Calculated properties

Crystal	Space group	Case	Functional	Result
trigonal VZrPtS6	No. 156	at the lattice parameters of HfZrPtS6	r²SCAN+D3(BJ)	near-Fermi-level density of states (DOS, window half-width ≈ 0.2 eV) 0.340 states/eV per atom; spin polarisation in the vicinity of the Fermi level 84.63 %; largest local spin magnetic moment μ_spin 1.423 μB
Sc2CdGa	Fm-3m	-	DFT-PBEsol	near-Fermi-level density of states (DOS, window half-width ≈ 0.2 eV) 0.802 states/eV per atom; average Fermi velocity 2.668 10⁵ m/s